Computed values

crystal; system; theory; remark; result
O_i near the Al2O3/GaN(0001) interface; 3.8 Å deep in amorphous Al2O3, from the Ga-face GaN(0001) interface (no. 1), bonded to 2 Al and 1 O (charge 0) or to 3 Al (charge -2); TASK; "one site in one model; a metastable level in HSE06; the same calculation in HSE06 missed its lab check"; "transition level above valence band of GaN (0/-1) 0.58 eV; transition level above valence band of GaN (-1/-2) 0.10 eV"
H_i near the Al2SiO5/GaN(0001) interface; 2.3 Å inside the amorphous Al2SiO5 from interface 2, where it meets the N face (000-1) of GaN, charge +1 geometry bonded to 2 O, charge -1 geometry bonded to 1 Al; HISS; "one site in one model; a metastable level in HSE06; the H stays a proton, with its electrons on the stack's own atoms; the same calculation in HSE06 missed its lab check"; transition level above valence band of GaN (0/-1) 1.37 eV
a Ga vacancy near the interface of HfO2 on GaN(0001); 6.1 Å into the GaN from interface 1, the Ga face, (0001), of GaN against HfO2, at a site bonded to 4 N; r²SCAN; "one site in one model; a metastable level in HSE06; not converged with the cell's size; the same calculation in HSE06 missed its lab check"; transition level above valence band of GaN (-2/-3) 1.31 eV
vacant O site near the boundary between SiO2 and GaN(1-100); at a depth of 0.7 Å in amorphous SiO2 from interface 1; HSE; "one site in one model; this method missed its lab check"; "transition level above valence band of GaN (+2/+1) 0.32 eV; transition level above valence band of GaN (+1/0) 1.20 eV"